| Crystal | System | Theory | Remark | Energy change on adsorption of the intact molecule (negative if bound) [eV] |
|---|---|---|---|---|
| amorphous SiO2 with 4.1 OH/nm² | TiCl4 adsorbed on a full inhibitor layer of acetic acid (bound by AcOH + OH* → C2H3O2* + H2O; 3.4 per nm²), less one molecule per cell,, 1.45 nm² cell | ωB97M-V//r²SCAN+rVV10 | not checked against measurements; one patch of a glass that a learned potential made; the slab has a lower form | -0.87 |